First-principles data

We ran DFT-HSE06 on a (100)-oriented surface of BeAg2SnS4 (I-4, No. 82) (8.4-Å-thick slab) and found that its ionization potential (IP) is 5.77 eV.
We ran r²SCAN+D4 on a (010)-oriented surface of CsRbHOCl (Cm, No. 8) (6.5-Å-thick slab) and found that its ionization potential (IP) is 4.57 eV.
We ran HSEsol on a (100)-oriented surface of CdZn4S5 (Imm2, No. 44) (5.8-Å-thick slab) and found that its ionization potential (IP) is 6.66 eV.
When the (110) surface of RbAlO2 (I-42d) (15.8 Å film) is calculated with r²SCAN+D3(BJ)-ATM, the ionization potential (IP) is 4.91 eV.
When a (010)-oriented surface of Cd2Hg2ZnS5 (Cm, No. 8) (6.1-Å-thick slab) is calculated with HSE12s, the ionization potential (IP) is 6.40 eV.
We ran DFT-HSE06 on a (110)-oriented surface of CsAuC2 (P4/mmm, No. 123) (6.7-Å-thick slab) and found that its ionization potential (IP) is 5.13 eV.
When a (10-10)-oriented surface of IrF3 (R-3c, No. 167) (5.7-Å-thick slab) is calculated with r²SCAN+rVV10, the ionization potential (IP) is 6.44 eV.
When a (110)-oriented surface of Cs2ScAgF6 (Fm-3m, No. 225) (9.5-Å-thick slab) is calculated with r²SCAN+rVV10, the ionization potential (IP) is 6.19 eV.
When the (100) surface of Ag2CuInSe4 (I-42m) (3.6 Å film) is calculated with r²SCAN+SOC, the ionization potential (IP) is 5.97 eV.
We ran HISS on a (001)-oriented surface of KGaSe2 (C2/c, No. 15) (16.1-Å-thick slab) and found that its ionization potential (IP) is 6.25 eV.
We ran DFT-PBEsol on a (001) surface slab of RhNbO4 (about 13 Å thick, orientation given in the ordered crystal's axes, with selenium in place of the outermost oxygen) and found that its ionization potential (IP) is 5.43 eV.
When a two-dimensional structure of Sn2SSe3 (Cm, No. 8) (1-layer-thick film) is calculated with HLE16 (remark: doubtful), the ionization potential (IP) is 7.63 eV.
We ran r²SCAN+rVV10 on a (010)-oriented surface of CaSn2Se3 (C2/m, No. 12) (19.0-Å-thick slab) and found that its ionization potential (IP) is 4.99 eV.
We ran DFT (LDA) on a (100) surface slab of Cs3Rb2I5 (t_film ≈ 8 Å, surface ∥ parent {211}_cubic, outermost Cs → Tl) and found that its ionization potential (IP) is 5.57 eV.
When the (10-10) surface of NaICl2 (P63/mmc) (11.4 Å film) is calculated with DFT-PBEsol, the ionization potential (IP) is 6.00 eV.
We ran DFT-PBEsol on a (010)-oriented surface of K3BiO4 (P-1, No. 2) (12.3-Å-thick slab) and found that its ionization potential (IP) is 4.99 eV.